[r2SCAN] orthorhombic PtTi₄N₂ [Cmcm]: free-carrier plasma energy without interband screening = 3.59 eV, minimum unscreened ħω_p over polarizations = 2.32 eV, lowest plasmon energy ħω_pl = 11.63 eV, localised surface plasmon Q factor (−ε_1/ε_2) for 633 nm light = 0.11, solar absorptance of an opaque sample = 42 %, visible light transmittance of a 10 nm film = 27 %